Calculated properties

formula & system & method & remark & result \\
\hline
a-In–Ga–Zn–O with cation ratio In:Ga:Zn = 1:3:2 & O atom (bonded to 1 In, 1 Ga and 2 Zn; 3.57 Å from the defect) at an O vacancy holding one H (charge -1; as H on metal; the missing O was bonded to 2 Ga and 1 Zn; nearest metals Ga at 1.6 Å, Zn at 1.7 Å, Ga at 1.9 Å, Ga at 2.9 Å and Zn at 3.4 Å) & LAK on r2SCAN geometries & such values missed their lab check; a learned potential made the glass; it may ionize in a larger cell; metals trap two of the electrons, and in HSE06 such forms are almost never as stable as charge +1 & oxygen-17 quadrupolar coupling C_Q 2.70 MHz \\
amorphous ternary oxide containing indium and gallium in a mole ratio of 1 to 1 & Ga atom (bonded to 4 O; 3.70 Å from the defect) at an O vacancy holding two H (charge +2; as one H on metal and a hydroxyl; the missing O was bonded to 3 Ga; nearest metals Ga at 1.9 Å, Ga at 2.0 Å, Ga at 2.4 Å, In at 3.3 Å and Ga at 3.3 Å) & r²SCAN & such values missed their lab check; a learned potential made the glass & ⁷¹Ga quadrupolar coupling constant C_Q 18.8 MHz; electric field gradient asymmetry parameter 0.51 \\